{"formula": "Fe₃La₂", "sg": "P3̄m1", "xc": "PBEsol+DMFT", "largest paramagnetic-state d-shell local moment at long times [Bohr magnetons]": 1.808, "instantaneous d-shell moment (maximum over sites) [Bohr magnetons]": 2.376}
{"formula": "CrGeV₆", "sg": "Pm3̄", "case": "neutral vanadium vacancy (Vac_V), 32-atom simulation cell", "xc": "DFT (PBEsol)", "density of states within about 0.4 eV of the Fermi energy [states/eV per atom]": 1.039}